DFT results

| formula | symmetry | case | theory | remark | result |
|---|---|---|---|---|---|
| Sc2S3 | C2/c | (010) surface, 5.4 Å film | GGA-PBEsol | - | valence band maximum below the vacuum level 5.55 eV |
| Sc2Ga5Al | No. 55 | neutral scandium monovacancy (V_Sc), 32-atom cell | GGA-PBEsol | - | electronic density of states near the Fermi level (within about 0.4 eV) 0.364 states/eV per atom |
| (0001) Ta3S4 surface | No. 176 | 6.6 Å film | N12 | - | vacuum work function 4.12 eV |
| (110) Hf2Au3 surface | No. 139 | 4.9 Å film | HSE | doubtful: it includes the strain energy of another functional's geometry | surface energy 1.39 J/m² |
| RbMnO2 | No. 2 | neutral oxygen monovacancy (V_O) (site 6 of 6), 24-atom cell | DD-r2SCANH | not the ground state; doubtful: the run may have ended in a false, metastable or unconverged electronic or spin state | theoretical maximum gap around the Fermi energy 2.394 eV; theoretical ε(lowest unoccupied) − ε(highest occupied) 2.394 eV |
| Hg3STe2 | Imm2 | (100) surface, 8.9 Å film | HSE | - | valence band maximum below the vacuum level 5.61 eV |
| Hf2MoIn | No. 123 | - | PET-OMAD-S (machine-learned potential) | - | frequency of the lowest Γ-point optical mode (negative values denote imaginary frequencies) 86.69 1/cm |
| B2 ScRu | Pm-3m | Mn substituting for Sc, 1 in 16 | r²SCAN | - | substitution energy 0.99 eV |
| HfSn2S6 | No. 12 | - | r2SCAN0 | - | lowest photon energy hν with α ≥ 10 μm⁻¹ 3.618 eV; reflectivity at 589 nm 20.37 %; real refractive index (589 nm) 2.645; k (589 nm) 0.000; real refractive index (193 nm) 2.678; k (193 nm) 0.993 |
| In3Al3As4Sb2 | No. 8 | neutral arsenic monovacancy (V_As) (site 4 of 4), 36-atom cell | HSE | - | theoretical maximum gap around the Fermi energy 0.327 eV; theoretical ε(lowest unoccupied) − ε(highest occupied) 0.000 eV |
| (001) CsI4 surface | No. 14 | 5.1 Å film | HSE | - | theoretical minimum direct energy gap 2.897 eV |
| Cu2SnTe3 | No. 9 | - | GGA-PBEsol | - | V/N 27.9 Å^3/atom |
| TaPd5Al | P4/mmm | neutral Al vacancy, 28-atom cell | r²SCAN | - | average outward movement of the atoms coordinating the defect site -0.033 Å; largest atomic shift in the host crystal 0.038 Å |
| MgMoN2 | P63/mmc | - | optB88-vdW | - | theoretical maximum gap around the Fermi energy 0.810 eV; theoretical ε(lowest unoccupied) − ε(highest occupied) 0.810 eV |
| Sn5As4P | I4/mmm | (110) surface, 11.3 Å film | HSE | - | electronic density of states near the Fermi level (within about 0.2 eV) 0.327 states/eV per atom |
| Zn3PbSe4 | No. 221 | - | GGA-PBEsol | - | heat of formation -0.32 eV per atom |
| LaCu2BiO2Se2 | No. 99 | antimony replacing bismuth (Sb_Bi), 1 in 4 | r²SCAN | - | cell length a 3.979 Å; c-axis length 8.915 Å; mean dopant-site bond length (CN = 4) 2.157 Å; lattice volume change on a per-atom basis -0.571 % |
| RbCuZnS2 | No. 67 | - | r²SCAN | - | heat of formation -0.93 eV per atom |
| Hf2ZrTiN4 | No. 123 | carbon replacing nitrogen (C_N) (next to 4 Hf and 2 Zr), 1 in 16 | r²SCAN | - | cell length a 4.493 Å; c-axis length 4.495 Å; mean dopant-site bond length (CN = 6) 2.231 Å; lattice volume change on a per-atom basis 0.588 % |
| (100) Sc3Pd2 surface | No. 127 | 7.3 Å film | GGA-PBEsol | - | surface energy 1.58 J/m² |
| (10-10) GaAl2C surface | No. 194 | 13.2 Å film | HSE | - | electronic density of states near the Fermi level (within about 0.2 eV) 0.134 states/eV per atom |
| (100) PbCdSnTe3 surface | No. 44 | 8.8 Å film | HSE | - | theoretical minimum direct energy gap 1.237 eV |
| YScAgZn | F-43m | (110) surface, 9.8 Å film | AM05 | doubtful: it includes the strain energy of another functional's geometry | surface energy 1.33 J/m² |
| (100) CaNiGe surface | No. 129 | 10.3 Å film | HSE | - | vacuum work function 3.25 eV |
| Ga2AlBAs4 | Cm | neutral Al-on-B antisite, 48-atom cell | r²SCAN | - | average outward movement of the atoms coordinating the defect site 0.265 Å; largest atomic shift in the host crystal 0.277 Å |
| Zr2Pt2Ga | C2/c | - | HSE | doubtful: it includes the strain energy of another functional's geometry | heat of formation -1.08 eV per atom |
| Ir2CoNi | No. 119 | - | GGA-PBEsol | - | bulk modulus B 327 GPa |
| Li3Hg2In3S8 | No. 81 | - | HSE | - | stiffness matrix element C44 27.63 GPa; Poisson's ratio (Voigt–Reuss–Hill average) 0.320; vL (polycrystal) 3.889 km s⁻¹; shear sound speed (polycrystalline) 2.003 km s⁻¹; θD^el 232.8 K |
| Mg3Y3AgZn2 | No. 157 | neutral yttrium monovacancy (V_Y), 27-atom cell | r²SCAN | - | average outward movement of the atoms coordinating the defect site -0.011 Å; largest atomic shift in the host crystal 0.156 Å |
| La3Bi2Se | P-3m1 | (10-10) surface, 3.9 Å film | GGA-PBEsol | - | mean nearest-neighbour (NN) spacing 2.984 Å; film thickness t from the outermost nuclear positions 2.202 Å; smallest interatomic separation 2.898 Å |
| SrLaIr2Ge4 | Amm2 | (010) surface, 8.8 Å film | r²SCAN | - | vacuum work function 3.56 eV |
| Ta2Mo5 | R-3m | (10-11) surface, 7.6 Å film | r2SCAN+SOC | - | vacuum work function 3.98 eV |